Calculations on Ge-doped Si(001) with +2.7% applied strain in Sb ambient (Δμ_Sb = −0.48 eV) with r2SCAN yield a surface free energy γs of 0.767 J/m^2, a threshold chemical potential for clearing of -1.13 eV and a chemical-potential margin to the nearest phase boundary of 0.61 eV.
With r2SCAN, we obtain for Si-doped Ge(001) with +1.6% applied strain in Cl ambient (Δμ_Cl = −0.05 eV) a surface free energy γs of 0.275 J/m^2, a threshold chemical potential for clearing of -0.858 eV and a chemical-potential margin to the nearest phase boundary of 0.78 eV.